Simulation summary

DFT-HSE06 run on SnHgCu₂TeS₃ in Cm finished: computed minimum direct band gap = 0.52 eV, computed energy gap including spin-orbit interaction = 0.49 eV